At the DFT (r2SCAN) level, Zn3O2 in R-3m shows a cell volume per atom of 10.9 Å³ per atom.

According to r2SCAN+U, HfV4O6 in Pnma has a cell volume per atom of 11.0 Å³ per atom.

According to r2SCAN+rVV10, Y2PtSe5 in Pbam has a cell volume per atom of 22.1 Å³ per atom.

According to DFT (r2SCAN), MnCoAl2 in Fm-3m (non-spin-polarized) has a cell volume per atom of 11.7 Å³ per atom.

At the r2SCAN+rVV10 level, MgNiGe3As4 in C2/m shows a cell volume per atom of 20.3 Å³ per atom.

At the DFT (r2SCAN) level, Sr3Tm2Si5 in P21/m shows a cell volume per atom of 24.4 Å³ per atom.

At the DFT (PBEsol) level, LiV2Mo4N8 in Cmcm shows a cell volume per atom of 9.4 Å³ per atom.

According to DFT (r2SCAN), TiCu3Au2 in I4/mmm has a cell volume per atom of 14.7 Å³ per atom.

According to DFT (r2SCAN), Co3CuSb12 in R-3 has a cell volume per atom of 24.0 Å³ per atom.

At the r2SCAN+rVV10 level, Cu2SiTe3 in Imm2 shows a cell volume per atom of 25.6 Å³ per atom.

At the DFT (r2SCAN) level, TaRh3Ge in Pnma shows a cell volume per atom of 14.5 Å³ per atom.

At the HSEsol level, Cs2CuGaCl6 in Fm-3m shows a cell volume per atom of 24.3 Å³ per atom.